{"compound": "CoF6Sr", "space_group": "#166", "method": "DFT-PBEsol", "remark": "doubtful", "average volume per atom [Å3/atom]": 12.0}
{"compound": "Nb2Ni3RhAl6", "space_group": "I4mm", "system": "at 10 GPa", "method": "PET-MAD-S 1.6 (machine-learned potential)", "average volume per atom [Å3/atom]": 12.9}